First-principles data

When an isolated slab with 4 metal-atom layers built from bulk P21/c Hf<sub>0.5</sub>Zr<sub>0.5</sub>O<sub>2</sub> in the (111) orientation (alternating Hf/Zr atomic layers, clean surfaces) is calculated with one-shot HSE06 on r2SCAN+rVV10 orbitals and geometries (remark: not checked against measurements; the k-mesh can miss a band edge), the electron affinity (EA) based on the bulk conduction band edge, averaged over the top and bottom surfaces is 2.58 eV.
We ran one-shot HSE06 on r2SCAN+rVV10 orbitals and geometries on a free-standing (-101) film of 8 cation layers cut from monoclinic (P21/c) ZrO2 (at -3% biaxial strain, bare) (remark: not checked against measurements; the k-mesh can miss a band edge) and found that its electron affinity (EA) based on the bulk conduction band edge, averaged over the top and bottom surfaces is 2.13 eV.
When a free-standing (001) film of 6 cation layers cut from monoclinic (P21/c) HfO2 (with 1 NH3 taken up on each face per 26 Å² cell) is calculated with one-shot HSE06 on r2SCAN+rVV10 orbitals and geometries (remark: not checked against measurements; sensitive to the arrangement of H; the k-mesh can miss a band edge), the E<sub>EA</sub> from the bulk CB edge on the high-vacuum-level side of the film is 1.50 eV and the electron affinity (EA) based on the bulk conduction band edge, on the side where the vacuum level is lower is 1.33 eV.